{"compound": "a-Al2O3 with a surface OH coverage of 7.2 per nm²", "system": "reaction Ru(dmbd)(CO)3 → Ru(dmbd)(CO)2* + CO (Ru(dmbd)(CO)3 = tricarbonyl(2,3-dimethylbutadiene)ruthenium), supercell area of 1.11 nm²", "method": "rev-vdW-DF2//r2SCAN+rVV10", "remark": "r2SCAN+rVV10 missed its lab check on barriers; one patch of a glass that a learned potential made; the slab has a lower form", "ΔE‡ (from the adsorbed state) [eV]": 1.63, "apparent activation energy relative to the separated reactants [eV]": 0.78}
{"compound": "IGZO", "space_group": "P2/m", "system": "Al–vacancy defect pair (Al_Zn–v_Zn), Ga and Zn ordered in rows, charge 0, spin 1/2, about C1 symmetry, nucleus: Zn with 4 O at 1.97 to 2.00 Å, 2.0 Å from the atom with the most spin", "method": "r2SCAN on HSE06 geometries", "remark": "this charge is never the stable one", "⁶⁷Zn quadrupolar coupling constant CQ [MHz]": 9.59, "Voronoi spin population of the atom [electrons]": 0.005}
{"compound": "neutral Sn atom interacting with a neutral Lu atom in vacuum", "system": "head-on impact, CM-frame energies, lowest electronic state obtained", "method": "scalar-relativistic LDA", "remark": "not checked against measurements", "r_min(E = 1 eV) [Å]": 2.069, "r_min(E = 3 eV) [Å]": 1.968, "r_min(E = 10 eV) [Å]": 1.756, "r_min(E = 30 eV) [Å]": 1.513, "r_min(E = 100 eV) [Å]": 1.228, "r_min(E = 300 eV) [Å]": 0.970}
{"compound": "polar orthorhombic (Pca21) HfO2 with uncompensated vacancies on 1.56% of the O sites", "system": "stress-free, Hf32O63 cell", "method": "DFT-LDA", "remark": "not checked against measurements", "bulk modulus (Voigt–Reuss–Hill average) [GPa]": 234, "modulus of rigidity (Hill average) [GPa]": 119}
{"compound": "gaseous IrF2(NH2)", "system": "name: amidodifluoroiridium", "method": "ωB97M-V without VV10//ωB97X-D3(BJ)", "dipole moment [D]": 4.00}
{"compound": "silicon", "system": "Sb–C defect pair (Sb_Si–C_i), charge -1, Cs symmetry, atom: the defect's C, with 3 Si as neighbours", "method": "DFT (r2SCAN)", "single-atom spring constant k_max along the stiffest direction with all other atoms clamped [eV/Å²]": 38.5, "on-site IFC (intermediate axis, other atoms fixed) [eV/Å²]": 25.0, "smallest eigenvalue of the on-site force-constant matrix with all other atoms held fixed [eV/Å²]": 2.22}
{"compound": "amorphous phase of In-Ga-Zn-O with 1:3:6 cation stoichiometry", "system": "Ga atom (bonded to 4 O; 2.64 Å from the defect) at interstitial H (charge -1; as H on metal; nearest metals Ga at 1.7 Å, Zn at 1.8 Å, Ga at 2.2 Å, Ga at 2.6 Å and In at 3.5 Å)", "method": "DFT (r2SCAN)", "remark": "such values missed their lab check; a learned potential made the glass; usually not the lowest form at this charge", "gallium-71 quadrupolar coupling C_Q [MHz]": 16.2, "asymmetry ηQ of the quadrupole coupling tensor": 0.22}
{"compound": "V_O–Cl complex near the a-Al2O3/bixbyite In2O3(001) interface", "system": "0.1 Å from interface 1 on the amorphous Al2O3 side", "method": "HISS", "remark": "one site in one model; includes a wider rearrangement of the stack; not checked against measurements", "energy released on binding a free Cl atom, with the defect in charge state +1 both before and after [eV]": 2.61, "E_bind(Cl) (isolated-atom reference, exothermic positive, EF = E_CBM of bixbyite In2O3) [eV]": 2.05}